magnesium mercury platinum silicide MgHgPt3Si [R3m]
functional: r2SCAN+D3(BJ)
energy of formation: -0.59 eV/atom